Ba4Pt2ZnCuSb4 (space group Imm2), -2% uniaxial strain along [001] by PET-OMat-S (machine-learned potential) (remark: without LO-TO splitting) → maximum zone-center phonon frequency (no LO-TO splitting) 181 cm^-1